DFT results

DFT-LDA gives a Ga-for-Al substitution (Ga_Al) (3-fold site) in BaSr4InAl5 [P-6m2] (1 in 20) (remark: doubtful: it includes the strain energy of another functional's geometry) a ΔE_sub of -0.53 eV.
AM05 gives Ta2PtAl3 [R-3m] a D(E) averaged from about 0.4 eV below to about 0.4 eV above E_F of 0.480 states/eV per atom.
HISS gives the (100) surface of FeCoHfSi2 [I-4m2] (3.8 Å film) (remark: doubtful: it includes the strain energy of another functional's geometry) a γ_surf of 1.70 J m-2.
GGA-PBEsol gives TiCo3Al2 [Cmmm] a formation enthalpy of -0.60 eV/atom.
r2SCAN meta-GGA predicts that WMn2Ga [Fm-3m] has a net magnetization of 1.33 μ_B/atom.
HISS predicts that a neutral vacancy on the Zr sublattice (V_Zr) (site 1 of 2) in Hf2Zr2NbS10 [P3m1] (45-atom cell) (remark: doubtful: the cells may differ in a second way, such as a distortion that only some of them made, so their differences needn't come from the stated change) has a D(E) averaged from about 0.4 eV below to about 0.4 eV above E_F of 0.038 states/eV per atom.
GGA-PBEsol predicts that In5Al2P5Sb2 [R3m] has a formation enthalpy of -0.17 eV/atom.
r2SCAN meta-GGA gives UCuGa [P63/mmc] a net magnetization of 0.96 μ_B/atom.
r2SCAN meta-GGA gives the (10-10) surface of BaPdIn [P-62m] (6.7 Å film) a work function Φ of 2.17 eV.
r2SCAN meta-GGA gives a neutral Y vacancy in Mg3Y3RhCuZn [P3] (27-atom cell, from the pure elements) a defect formation energy of 2.89 eV.
HSE06 hybrid DFT predicts that BaTa2Se5S [Cm] has a calculated band gap E_g of 1.48 eV.
HSE06 hybrid DFT predicts that the (1 1 0) surface of Ca5ZnIn4 [P4/mmm] (8.0 Å film) (remark: doubtful: the cells may differ in a second way, such as a distortion that only some of them made, so their differences needn't come from the stated change) has a work function Φ of 3.46 eV.
r2SCAN+D3(BJ) predicts that a Si-for-Al substitution (Si_Al) (site 2 of 3) in In2Ga2Al3N7 [R3m] (16.7% Si) (remark: doubtful) has a net spin magnetisation per cell of 0.388 μB and a largest single-site spin moment (m_max) of 0.049 μB.
r2SCAN meta-GGA predicts that Ag substituting for In (5-fold site) in Ba2Mg4In3Ga [C222] (1 in 9) has an a of 7.090 Å, a b-axis length of 6.914 Å, a cell parameter along the c axis of 11.78 Å, an average distance from the dopant site to its 5 nearest neighbors of 2.779 Å and a ΔV/V (per-atom volumes) of -0.917 %.
GGA-PBEsol predicts that YAlCO [R-3m] has a Debye temperature from elastic constants of 681.9 K.
r2SCAN meta-GGA gives a (101)-cut slab of BaPt4Al4 (about 8 Å thick (on the ordered crystal's own axes)) a work function Φ of 4.23 eV.
DFT-LDA predicts that Ni2SeS3 [P-3m1] has a D(E) averaged from about 0.4 eV below to about 0.4 eV above E_F of 0.453 states/eV per atom.
r2SCAN+D3(BJ) predicts that a neutral Na vacancy in Cs3Na3As2 [R-3m] (32-atom cell) has a calculated maximum gap around the Fermi energy of 0.266 eV and a calculated highest occupied to lowest unoccupied eigenvalue gap of 0.000 eV.
r2SCAN meta-GGA gives a neutral vacancy on the Hf sublattice (V_Hf) in LaHfGe3 [P6_3/mmc] (30-atom cell) a D(E) averaged from about 0.4 eV below to about 0.4 eV above E_F of 0.348 states/eV per atom.
GGA-PBEsol gives the (10-10) surface of Nb2Mn3Al [P6_3/mmc] (12.5 Å film) a γ_surf of 3.11 J m-2.
TM predicts that the (0 0 1) surface of V [Fd-3m] (6.3 Å film) (remark: doubtful: it includes the strain energy of another functional's geometry) has a γ_surf of 3.29 J m-2. As measured, V (bcc, Im-3m) has a mean surface energy of 2.5 J/m².
PET-OMAD-S (machine-learned potential) gives a Sb-for-Ge substitution (Sb_Ge) (next to 2 Ge and 2 Sn) in Sn5Ge5Si2 [Pm] (1 in 10) a ΔE_sub of 0.25 eV.
r2SCAN meta-GGA gives MgZn2-type LuRe2 a calculated band gap E_g of 0.00 eV.
r2SCAN meta-GGA gives a neutral vacancy on the Ru sublattice (V_Ru) (site 1 of 2) in Y5Ru2Au [Fmmm] (32-atom cell) a D(E) averaged from about 0.4 eV below to about 0.4 eV above E_F of 0.816 states/eV per atom.
PET-OMat-S (machine-learned potential) gives the (1 0 0) surface of Rb2NaMnF6 [I4/mmm] (11.7 Å film) a γ_surf of 0.36 J m-2.
PET-OMat-S (machine-learned potential) gives Mg2Rh [P-62m] a cell volume per atom of 17.2 Å³ per atom.
HISS predicts that Cr3Sn [Pm-3n] has a cell volume per atom of 12.9 Å³ per atom.
GGA-PBEsol gives Ni substituting for Pd in PdBiSe [P213] (1 in 8) a ΔE_sub of 0.39 eV.
r2SCAN-L predicts that YGa6Al [P4/mmm] has a D(E) averaged from about 0.4 eV below to about 0.4 eV above E_F of 0.393 states/eV per atom.
GGA-PBEsol gives an Al-for-Si substitution (Al_Si) (4-fold site) in PuPt2Si2 [Cmme] (1 in 12) (remark: not the ground state) an a of 5.864 Å, a b-axis length of 5.912 Å, a cell parameter along the c axis of 9.895 Å, an average distance from the dopant site to its 4 nearest neighbors of 2.476 Å and a ΔV/V (per-atom volumes) of 0.465 %.
rev-vdW-DF2 predicts that a free-standing 2D crystal of MoReS4 [C2/m] (2 layers) has a work function Φ of 5.92 eV.
HSEsol gives Ac4Cu2Ag2O4SeS3 [Fmm2] (remark: doubtful: it includes the strain energy of another functional's geometry) a mixing energy relative to Ac4Cu4O4SeS3 and Ac4Ag4O4SeS3 in the I4mm structure of 22.16 meV atom⁻¹.